DFT results

Ba2Cd2Sb2O [I4/mmm], on the lattice of Ba2Sr2Sb2O | revTPSS | density of states within about 0.2 eV of the Fermi energy: 0.289 states/eV per atom
CoSi2 [P6/mmm] | r²SCAN | density of states within about 0.2 eV of the Fermi energy: 0.883 states/eV per atom | mean magnitude of the group velocity on the Fermi surface: 3.942 10⁵ m/s | energy per atom referenced to the I4/mcm structure: 711.4 meV/atom